We ran optB88-vdW on HfTiTa2Si8 (No. 8) (remark: doubtful: it includes the strain energy of another functional's geometry) and found that its formation energy referenced to the C2/m phases of TiTaSi4 and HfTaSi4 is 1.377 meV atom⁻¹.